[rev-vdW-DF2//r2SCAN+rVV10] fluorine-passivated α-Al₂O₃(0001) with 15.3 fluorine atoms per nm², ligand transfer F* + Zn(C2H5)2 → C2H5* + ZnF(C2H5), which hands C2H5 to a top Al atom (originally bonded to 3 O and 3 F), 1.37 nm² cell (remark: not checked against measurements): pre-reaction adsorption energy, negative for a bound state = -0.34 eV, overall reaction energy, separated reactants to separated products = 1.86 eV, energy of the adsorbed product state with respect to the separated reactants = 0.99 eV, product desorption energy = 0.87 eV
[r2SCAN ΔSCF on r2SCAN+rVV10 geometries] adsorbate-free β-Ga₂O₃(010), O atom (bonded to C, and to 2 Ga of the surface) of intact adsorbed acetic acid, coverage 0.73 per nm² (remark: its lab check passed, but had no case like this; the surface is metastable, as it has a lower form; at best metastable, as a reacted form is lower; a bond of the surface opens): O 1s core ionization energy (relative to the vacuum level of the surface with no adsorbate, calibrated using one experimental peak) = 537.32 eV, ΔBE(O 1s) vs. the substrate peak = 0.98 eV, initial-state O 1s chemical shift referenced to the substrate signal = 0.67 eV, final-state contribution to the O 1s core-level shift relative to the substrate peak = 0.31 eV
[r2SCAN+rVV10] α-cristobalite SiO₂(101) surface with 4.9 single silanol groups per nm², band of the rock of CH3 bonded to Si (mixed with the antisymmetric Si-C stretch of CH3 bonded to Si; the 2nd highest in wavenumber of 3 such; 2 modes per cell) at the reacting site before the step O-SiMe3* + AlMe3 → O-AlMe2* + SiMe4 (earlier: SiMe3(NMe2) binds at O-H and loses NMe2 as HNMe2), 1.6 nm² cell (remark: not checked against measurements): infrared intensity per cell for polarization perpendicular to the surface = 0.2 km/mol
[r2SCAN on HSE06 geometries] 2H-aluminium nitride, Mg–Zn defect pair (Mg_Al–Zn_Al), charge -1, spin 1/2, about Cs symmetry, nucleus: N with 3 Al at 1.85 to 1.86 Å and 1 Mg at 2.07 Å, 3.15 Å from the atom with the most spin: CQ(¹⁴N) = -0.31 MHz, ∫(ρ↑ − ρ↓) dV over the atom's Voronoi cell = 0.068 electrons
[r2SCAN molecular dynamics] moly disulfide, S knock-on, 2H polytype, bonded to 3 Mo, 150-atom cell at 0 K, at r2SCAN+rVV10's lattice, kicked along [-1 0.04 0.96 0.42], 4° from pointing at a bonded neighbour, on a line that passes 0.2 Å from the Mo atom 2.4 Å ahead: highest kinetic energy reached by any atom except the primary knock-on atom after a recoil of 6.91 eV = 3.1 eV, highest kinetic energy reached by any atom except the primary knock-on atom after a recoil of 11.9 eV = 5.9 eV, highest kinetic energy reached by any atom except the primary knock-on atom after a recoil of 17.2 eV = 9.1 eV, highest kinetic energy reached by any atom except the primary knock-on atom after a recoil of 20.6 eV = 11.3 eV, highest kinetic energy reached by any atom except the primary knock-on atom after a recoil of 22.6 eV = 12.5 eV, highest kinetic energy reached by any atom except the primary knock-on atom after a recoil of 24.8 eV = 13.9 eV
[harmonic transition-state theory on optB88-vdW//rev-vdW-DF2] the reaction Ir(acac)(CO)2* → Ir(CH3C(O)CC(CH3)O)(CO)2* + H* on Ir(211) precovered with 5.5 H per nm², 1.82 nm² cell, acac: acetylacetonate (remark: the same calculation in rev-vdW-DF2 missed its lab check on clean surfaces' barriers; the barrier may be far too high, as the path may not begin at the reactant's lowest pose; may be too fast, as any rise to the separated fragments isn't counted): log10 of the reactive sticking coefficient at 300 °C, neglecting site blocking by the layer = 0.0
[RPBE//rev-vdW-DF2] Rh(EtCp)(chd) adsorbed on Rh(211) precovered with 11.2 H per nm², 1.78 nm² cell, chd: 1,3-cyclohexadiene (remark: the same calculation in rev-vdW-DF2 missed its lab check on clean surfaces; an adsorbate's ring lies on the surface, and has nearly left its metal; it binds differently on the clean surface): shift in adsorption energy vs. the clean surface (positive if weaker) = 0.90 eV
[r2SCAN] rhodium monosilicide (Pnma), Ti-on-Rh substitution (Ti_Rh), rich limits set by the pure elements or spontaneous vacancies, ignoring other compounds (remark: not checked against measurements): heat of solution of bulk titanium at the Rh-rich limit = 1.06 eV, heat of solution of bulk titanium at the Si-rich limit = -0.63 eV
[r2SCAN] gold (Fm3̄m), interstitial N (Nᵢ), most stable site, N next to 4 Au, N taken from N2 gas (remark: this method missed its lab check on heats of solution): solution energy E_sol excluding zero-point energy = 3.86 eV, solution energy E_sol including zero-point energy = 3.88 eV
[LAK with a full core hole on r2SCAN geometries] amorphous phase of In-Ga-Zn-O with 1:3:2 cation stoichiometry, O atom (neighbours Ga at 1.87 Å (which has 4 O), Zn at 2.13 Å (5 O), Ga at 2.19 Å (5 O), In at 2.26 Å (6 O); 2.6 Å from the defect) at an O vacancy (charge +2; the missing O was bonded to 1 In and 2 Ga; nearest metals In at 2.2 Å, Ga at 2.4 Å, Ga at 2.8 Å, Ga at 2.9 Å and Zn at 3.0 Å), 1 eV broadening, energy scale calibrated to ZnO's measured peak (remark: such values missed their lab check; a learned potential made the glass): X-ray absorption onset E_onset at the O K edge (0.25 Mb criterion) = 531.83 eV, intensity-weighted mean energy of the O K-edge absorption (528–548 eV) = 538.75 eV, energy of the 1st of 4 peaks in the oxygen K-edge X-ray absorption spectrum = 533.2 eV, O K-edge XAS peak position (peak 2 of 4) = 537.2 eV, O K-edge absorption peak energy (3rd of 4 peaks) = 540.4 eV, location of the 4th of 4 maxima in the O K-edge absorption cross-section = 543.1 eV
[ωB97M-V with measured sublimation enthalpies and rev-vdW-DF2's formation energy of the solid] reaction MoCl₅(g) + 13/3 SiH₃Cl(g) → MoSi₂(s) + 7/3 SiCl₄(g) + 13/2 H₂(g), per MoCl₅ consumed (remark: this method missed its lab check): change in enthalpy on reaction, ΔH, at 298 K = -7.03 eV
[r2SCAN+rVV10] H/Si(100)-(2×1) with one H at each end of every dimer, reaction Si-H* + Pt(acac)2 → Si-Pt(acac)* + Hacac (ligand exchange on a hydrogen-ended surface), 1.18 nm² cell (remark: not checked against measurements; a higher saddle may lie on the way; crowded by its periodic images): activation energy from the adsorbed state = 1.12 eV, transition state energy ETS referenced to the non-interacting reactants = 0.36 eV, activation energy of the back reaction from an intermediate = 1.60 eV, effective activation barrier E_eff (maximum height of any state above any preceding state, desorption included) = 1.12 eV
[PW6B95-D3(BJ)//ωB97X-D3(BJ)] the product complex of the gas-phase ligand exchange Ti(N(CH3)2)2Cl2 + Al(CH3)3 → Ti(N(CH3)2)(CH3)Cl2 + Al(N(CH3)2)(CH3)2, singlet (remark: not checked against measurements): enthalpy change from the free reactants at 298 K = -103.6 kJ mol⁻¹
[r2SCAN+rVV10] isolated Ta(ads) at step B (triangular microfacet) of Cu(111) (remark: this method missed its lab check on barriers; the adatom is metastable, as it's lower once it enters or rearranges the surface; functionals disagree on its spin): step-edge (Ehrlich–Schwoebel) barrier for interlayer exchange, descent saddle minus terrace saddle = -0.016 eV
[r2SCAN] amorphous In-Ga-Zn oxide (In:Ga:Zn = 2:1:3), In atom (bonded to 6 O at 2.16 to 2.43 Å), defect-free, quenched sample 4 (remark: such values missed their lab check, which had only other elements; a learned potential made the glass): ¹¹⁵In quadrupole coupling C_Q (eQV_zz/h) = 212 MHz, η (EFG) = 0.31
[LDA] perovskite SrTiO₃:Ba (4 Ba_Sr per 8 f.u.), one quasi-random cell, (111) film at 0% biaxial strain, space group Cc (remark: not checked against measurements; for one orientation of the dopants): theoretical band gap Eg = 1.95 eV
[G0W0@ωB97X-D3(BJ)//ωB97X-D3(BJ)] gaseous GaMe2(NHtBu), name: (tert-butylamido)dimethylgallium (remark: not checked against measurements): ionization energy of occupied level 20, counted from the highest, degenerate levels grouped = 27.1 eV
[HSE06] zinc blende gallium monophosphide (F4̄3m), Cd–vacancy defect pair (Cd_Ga–V_Ga), in its lowest form at each charge (remark: not checked against measurements): algebraically smallest eigenvalue of Pij, the elastic dipole tensor, in the -2 charge state with EF at the valence-band edge (positive if the crystal expands) = -21.7 eV, intermediate principal component of the defect elastic dipole in charge state -2, Fermi energy at the valence-band maximum, positive for a defect that expands the host = 0.6 eV, most positive principal value of the elastic dipole tensor for charge state -2, Fermi level pinned at the VBM (positive for an expansive defect) = 2.0 eV
[r2SCAN+rVV10] amorphous InGaZnO4 with 6.9 OH per nm², gain peak (mostly the O-H stretch of hydrogen-bonded OH bonded to two Zn) in the infrared difference spectrum (after less before, reacting groups only, field normal to the surface, 20 cm-1 line width) of the step O-H* + AlMe3 → O-AlMe2* + CH4, 1.2 nm² cell (remark: such values missed their lab check in r2SCAN+rVV10; one small patch, and a learned potential made the glass; the product may have lower forms): harmonic frequency = 3583 cm^-1
[r2SCAN+rVV10] non-crystalline GeSe, reaction Ge-Se + CH3OH → Ge-OCH3 + H-Se of one molecule with one Ge-Se bond, at one 2.36 Å bond picked for a low transition state, with the attacked Ge bonded to 4 Se, and the leaving Se to 2 Ge at an angle of 97° to the bond, before the molecule comes (remark: a learned potential made the glass): net atomic charge on the attacked Ge (Bader) = 0.96 e, net Bader charge on the departing Se = -0.53 e
[harmonic transition-state theory on RPBE//rev-vdW-DF2] reaction Al(N(CH3)2)2(acac)* → Al(N(CH3)2)(acac)* + N(CH3)2* on Al-terminated NiAl(100), acac: acetylacetonate: log10 kf(200 °C) in s⁻¹ = 8.1, log10 kf(300 °C) in s⁻¹ = 9.0, log10 kf(400 °C) in s⁻¹ = 9.6, log10(k_rev/s⁻¹) at 300 °C, per site at unit coverages = 4.2, reactive sticking coefficient at 300 °C (log10) = 0.0
[DD-r2SCAN] monoclinic HfO2 (P21/c), Ca on Hf's site next to a vacancy of O, on the O site with 3 Hf neighbours at a mean 2.08 Å, net spin 0 μB at charge +2 and 1 μB at charge +1, in a metastable form at charge +1 (remark: one charge is never the lowest (negative U)): charge-state transition level (+2/+1) referenced to the VBM = 4.30 eV, charge-state transition level (+2/+1) under the CBM = 2.28 eV
[DD-r2SCAN] 4H-carborundum, vacancy-mediated S diffusion on the Si sublattice, path: the lowest for long-range travel within one plane, charge +1 (remark: not checked against measurements): activation energy for migration = 6.06 eV
[r2SCAN] amorphous In₂O₃ (a-In₂O₃), O atom (bonded to 4 In; 3.20 Å from the defect) at interstitial H (charge -1; as a hydroxyl; nearest metals In at 2.6 Å, In at 2.7 Å, In at 2.8 Å, In at 2.8 Å and In at 2.9 Å) (remark: not checked against measurements; a learned potential made the glass; metals trap two of the electrons, and in HSE06 such forms are almost never as stable as charge +1; includes a lasting rearrangement of the glass; without the cell's charged background, about 0.2 eV higher per unit of positive charge; with the core hole its sign may differ): initial-state O 1s core-level binding energy shift relative to the O average in the defect-free film = 0.24 eV, initial-state oxygen 1s core-electron binding energy minus that of the same atom without the defect = 0.07 eV